Computed values

RbMgCl3·6H2O (space group C2/c) by r2SCAN => mean Bader basin volume (Rb) 29.7 Å³, mean Bader basin volume (Mg) 4.6 Å³, mean Bader basin volume (O) 19.8 Å³, mean Bader basin volume (H) 2.2 Å³, mean Bader basin volume (Cl) 37.7 Å³
SrAu4GaAl8 (space group P4mm) by r2SCAN => mean Bader basin volume (Sr) 18.5 Å³, mean Bader basin volume (Au) 37.4 Å³, mean Bader basin volume (Ga) 27.6 Å³, mean Bader basin volume (Al) 8.9 Å³
Na2LiIrH6 (space group P-3m1) by r2SCAN => mean Bader basin volume (Na) 10.1 Å³, mean Bader basin volume (Li) 3.6 Å³, mean Bader basin volume (Ir) 21.1 Å³, mean Bader basin volume (H) 11.7 Å³
ScTi2In (space group Cmcm) by r2SCAN => mean Bader basin volume (Sc) 12.8 Å³, mean Bader basin volume (Ti) 18.0 Å³, mean Bader basin volume (In) 32.1 Å³
K2Li2PdO4 (space group C2/m) by r2SCAN => mean Bader basin volume (K) 17.0 Å³, mean Bader basin volume (Li) 2.6 Å³, mean Bader basin volume (Pd) 11.7 Å³, mean Bader basin volume (O) 14.1 Å³
C12H16Cl4N2O6Pd (space group P-1) by r²SCAN+rVV10 => mean Bader basin volume (N) 12.8 Å³, mean Bader basin volume (H) 3.7 Å³, mean Bader basin volume (Pd) 17.4 Å³, mean Bader basin volume (C) 9.1 Å³, mean Bader basin volume (O) 17.5 Å³, mean Bader basin volume (Cl) 30.3 Å³
TiTa3V8 (space group P3m1) by r2SCAN => mean Bader basin volume (Ti) 11.1 Å³, mean Bader basin volume (Ta) 18.6 Å³, mean Bader basin volume (V) 13.9 Å³
AcIn(PO4)2 (space group P-3) by r2SCAN => mean Bader basin volume (In) 11.5 Å³, mean Bader basin volume (Ac) 21.2 Å³, mean Bader basin volume (P) 2.8 Å³, mean Bader basin volume (O) 15.3 Å³
SrMnS2 (space group P21/c) by r2SCAN => mean Bader basin volume (Sr) 19.0 Å³, mean Bader basin volume (Mn) 13.2 Å³, mean Bader basin volume (S) 30.5 Å³
La2AuScTe5 (space group Cmc21) by r²SCAN+rVV10 => mean Bader basin volume (La) 23.3 Å³, mean Bader basin volume (Au) 25.1 Å³, mean Bader basin volume (Sc) 11.9 Å³, mean Bader basin volume (Te) 36.9 Å³
TiPd12Ag3 (space group P4/mmm) by r2SCAN => mean Bader basin volume (Ti) 9.4 Å³, mean Bader basin volume (Pd) 15.9 Å³, mean Bader basin volume (Ag) 15.0 Å³
HfCu6Zn6 (space group Immm) by r2SCAN => mean Bader basin volume (Hf) 15.1 Å³, mean Bader basin volume (Cu) 12.7 Å³, mean Bader basin volume (Zn) 13.7 Å³
Ti3SeCl7 (space group P3) by r²SCAN+U+rVV10 => mean Bader basin volume (Ti) 9.7 Å³, mean Bader basin volume (Se) 31.2 Å³, mean Bader basin volume (Cl) 28.5 Å³
Sr2MgZn6 (space group P-3m1) by r2SCAN => mean Bader basin volume (Sr) 20.0 Å³, mean Bader basin volume (Mg) 10.8 Å³, mean Bader basin volume (Zn) 23.7 Å³
Cs3Ta2Ni3S8 (space group C2) by r²SCAN+rVV10 => mean Bader basin volume (Cs) 36.9 Å³, mean Bader basin volume (Ni) 13.4 Å³, mean Bader basin volume (Ta) 14.2 Å³, mean Bader basin volume (S) 30.3 Å³
Ag3Cu2Se4 (space group P-1) by r2SCAN => mean Bader basin volume (Ag) 20.9 Å³, mean Bader basin volume (Cu) 13.2 Å³, mean Bader basin volume (Se) 26.9 Å³